Computed values

With LAK on r²SCAN geometries, we obtain for an O atom (bonded to 1 Ga and 3 Zn; to 2 In, 1 Ga and 1 Zn without the defect; 3.64 Å from the defect) at an O vacancy holding one H (charge +1; as H on metal; the missing O was bonded to 1 Ga and 2 Zn; nearest metals Zn at 1.9 Å, Zn at 2.1 Å, Ga at 2.1 Å, Zn at 2.8 Å and In at 3.3 Å) in InGaZnO4 in the amorphous state (remark: such values missed their lab check; a learned potential made the glass; includes a lasting rearrangement of the glass; the sign means little, as η is near 1) a ¹⁷O C_Q of -2.78 MHz.